Computed values

amorphous In-Ga oxide (In:Ga = 1:5), Ga atom (bonded to 5 O; 2.81 Å from the defect) at an O vacancy (charge +2; the missing O was bonded to 1 In and 2 Ga; nearest metals Ga at 2.2 Å, Ga at 2.4 Å, Ga at 2.8 Å, Ga at 2.8 Å and In at 2.9 Å) by HSE06 on r²SCAN geometries (remark: such values missed their lab check; a learned potential made the glass) → ⁷¹Ga quadrupolar coupling constant C_Q 9.9 MHz